## Co$_4$Li$_2$ScTa in #166, using the Li$_2$ScTaRh$_4$ cell parameters
rSCAN results
electronic density of states near the Fermi level (within about 0.2 eV): 0.772 states/eV per atom

## TiV in #221
PBE results
remark: doubtful
electronic density of states near the Fermi level (within about 0.2 eV): 2.296 states/eV per atom
mean carrier speed at the Fermi energy: 3.014 10⁵ m/s
energy per atom referenced to the P$\bar{6}$m2 structure: -75.51 meV per atom

## Ag$_3$Cu$_3$Sn$_2$ in #25, (001) biaxial strain, ε = -1%
revTPSS results
electronic density of states near the Fermi level (within about 0.2 eV): 0.274 states/eV per atom

## CoPt2NiSi4 in Pm
vdW-DF-C09 results
electronic density of states near the Fermi level (within about 0.2 eV): 0.259 states/eV per atom

## CoHfNiSi$_2$ in #119, +1.5% (100) biaxial strain, out-of-plane dimension fixed
PBEsol results
electronic density of states near the Fermi level (within about 0.2 eV): 0.675 states/eV per atom
spin polarization near E$_F$: 5.54 %
maximum atom-resolved spin moment: 0.377 μ_B
strain energy: 7.729 meV per atom
mean in-plane normal stress in the tension-positive convention: 6.287 GPa

## Mg2SnPBr3 in P4/mmm
LAK results
electronic density of states near the Fermi level (within about 0.2 eV): 0.111 states/eV per atom

## MgCu2-type Ru$_2$Th, (001) biaxial strain, ε = -1%
PBEsol results
remark: doubtful: the average over energy may be far from the value at the Fermi level itself, and can even change the other way
electronic density of states near the Fermi level (within about 0.2 eV): 1.188 states/eV per atom

## GeSiTaZr in #25, pressure: 16 GPa
r2SCAN results
electronic density of states near the Fermi level (within about 0.2 eV): 0.381 states/eV per atom

## C$_2$CuN$_2$S$_2$ in #2, +2% (010) biaxial strain, out-of-plane dimension fixed
PBE+D3(BJ) results
electronic density of states near the Fermi level (within about 0.2 eV): 0.246 states/eV per atom
strain energy: 0.790 meV per atom
mean in-plane normal stress in the tension-positive convention: 0.498 GPa

## AsHg$_2$I in #156
PBEsol results
electronic density of states near the Fermi level (within about 0.2 eV): 0.296 states/eV per atom
mean carrier speed at the Fermi energy: 6.659 10⁵ m/s

## NbTaTe$_5$ in #6
PBEsol results
electronic density of states near the Fermi level (within about 0.2 eV): 0.713 states/eV per atom

## CoMnNi$_2$ in #216
PBEsol results
electronic density of states near the Fermi level (within about 0.2 eV): 1.651 states/eV per atom
mean carrier speed at the Fermi energy: 1.397 10⁵ m/s
spin polarization near E$_F$: -36.00 %
maximum atom-resolved spin moment: 2.761 μ_B

## theta-tantalum(III) nitride in #187
PBEsol results
electronic density of states near the Fermi level (within about 0.2 eV): 0.036 states/eV per atom
G$_{VRH}$: 256.0 GPa
VRH-averaged elastic modulus E: 622.4 GPa
elastic stiffness c11: 673.5 GPa
elastic stiffness c12: 219.2 GPa
elastic stiffness c13: 162.2 GPa
experimental value: TaN (hcp): Young's modulus = 575.6 GPa

## SSeTi in #186
PBE results
remark: doubtful
electronic density of states near the Fermi level (within about 0.2 eV): 0.227 states/eV per atom

## Zr2Nb3C2N3 in R3m
PBEsol results
electronic density of states near the Fermi level (within about 0.2 eV): 0.333 states/eV per atom

## CuIn in #166, using the AuIn cell parameters
PBE results
remark: doubtful: it relaxed to a cell whose proportions differ from the given one's by over 8%
electronic density of states near the Fermi level (within about 0.2 eV): 0.431 states/eV per atom
mean carrier speed at the Fermi energy: 11.15 10⁵ m/s